Calculated properties

Crystal, System, Functional, Remark, Bond cleavage energy at 0 K [eV]
NbFCl4 → NbCl4 + F (gas phase), -, CCSD(T)//ωB97X-D3(BJ), not checked against measurements; some of this molecule's thresholds have a large triples correction, 4.55
gas-phase dissociation SbH2(OtBu) → SbH(OtBu) + H, -, ωB97M-V//ωB97X-D3(BJ), not checked against measurements, 2.69
dissociation of gaseous Cr(OAc)3 into Cr(OAc)2 and OAc, -, r2SCAN-D4//ωB97X-D3(BJ), not checked against measurements, 3.70
gas-phase dissociation NbF5(NHMe2) → NbF5 + HNMe2, -, r2SCAN-D4//ωB97X-D3(BJ), not checked against measurements, 1.34
gas-phase dissociation Co(CO)(NO)(PMe3) → Co(CO)(NO) + PMe3, -, r2SCAN-D4//ωB97X-D3(BJ), not checked against measurements, 1.93
ZrCl3(NiPr2) → ZrCl2(NiPr2) + Cl (gas phase), -, PBE0-D3(BJ)//ωB97X-D3(BJ), not checked against measurements, 5.06
gas-phase dissociation Cu(nacnac)(SMe2) → Cu(SMe2) + nacnac, "nacnac: N,N'-dimethyl-2,4-pentanediiminato", r2SCAN-D4//ωB97X-D3(BJ), not checked against measurements, 4.06
dissociation of gaseous Mn(SiH3)(CO)4 into Mn(SiH3)(CO)3 and CO, -, B2GP-PLYP-D3(BJ)//ωB97X-D3(BJ), not checked against measurements; the double hybrid and the other functionals disagree; a ground state's spin is unsure; spin-contaminated, 2.65
gas-phase dissociation Mo(vtms)(CO)4 → Mo(CO)4 + SiMe3(vinyl), vtms: vinyltrimethylsilane, r2SCAN-D4//ωB97X-D3(BJ), not checked against measurements; a structure keeps a stray imaginary mode, 1.56
gas-phase loss of THF from LaCl3(thf), thf: tetrahydrofuran, r2SCAN-D4//ωB97X-D3(BJ), not checked against measurements, 1.31
gas-phase dissociation As(NHMe)3 → As(NHMe)2 + NHMe, -, r2SCAN-D4//ωB97X-D3(BJ), not checked against measurements, 2.50
loss of isopropyl from gas-phase Nb(iPr)Cl4 to give NbCl4, -, PBE0-D3(BJ)//ωB97X-D3(BJ), not checked against measurements, 1.35
gas-phase dissociation Pt(MeCp)HMe2 → Pt(MeCp)Me2 + H, -, r2SCAN-D4//ωB97X-D3(BJ), not checked against measurements, 2.82
gas-phase dissociation CrCp(CO)2(NO) → Cr(CO)2(NO) + Cp, -, ωB97M-V//ωB97X-D3(BJ), not checked against measurements; the double hybrid and the other functionals disagree; spin-contaminated, 4.07
gas-phase dissociation PdCl2(tmeda) → PdCl2 + tmeda, tmeda: tetramethylethylenediamine, B2GP-PLYP-D3(BJ)//ωB97X-D3(BJ), not checked against measurements, 3.59
the gas-phase dissociation Cu(nacnac)(N2) → Cu(nacnac) + N2, "nacnac: N,N'-dimethyl-2,4-pentanediiminato", r2SCAN-D4//ωB97X-D3(BJ), not checked against measurements, 0.92
gas-phase dissociation Cr(CO)5(SMe2) → Cr(CO)4(SMe2) + CO, -, B2GP-PLYP-D3(BJ)//ωB97X-D3(BJ), not checked against measurements, 1.76
gas-phase dissociation S(OtBu)2 → S(OtBu) + OtBu, -, r2SCAN-D4//ωB97X-D3(BJ), not checked against measurements, 2.58
the gas-phase dissociation NbCl5(py) → NbCl5 + pyridine, py: pyridine, PBE0-D3(BJ)//ωB97X-D3(BJ), not checked against measurements, 1.11
the gas-phase dissociation GaMe3(py) → GaMe2(py) + CH3, py: pyridine, PBE0-D3(BJ)//ωB97X-D3(BJ), not checked against measurements, 2.88
gas-phase dissociation YPhCl2 → YPhCl + Cl, -, r2SCAN-D4//ωB97X-D3(BJ), not checked against measurements, 5.35
gas-phase dissociation MoCpMe(CO) → MoCp(CO) + CH3, -, CCSD(T)//ωB97X-D3(BJ), not checked against measurements; some of this molecule's thresholds have a large triples correction; a ground state's spin is unsure, 2.40
the gas-phase dissociation Co(SiH3)(CO)3 → Co(SiH3)(CO)2 + CO, -, CCSD(T)//ωB97X-D3(BJ), not checked against measurements; some of this molecule's thresholds have a large triples correction; a ground state's spin is unsure, 2.22
gas-phase loss of THF from Fe(CO)3(thf), thf: tetrahydrofuran, ωB97M-V//ωB97X-D3(BJ), not checked against measurements, 1.01